cubic V$_2$MoFe (Fm-3m) | r2SCAN | mean density of states in a window of roughly ±0.2 eV centred on E$_F$: 0.381 states/eV per atom
rhombohedral PbMgSeTe (R3m) | PBEsol+SOC | cell volume per atom: 26.9 Å3/atom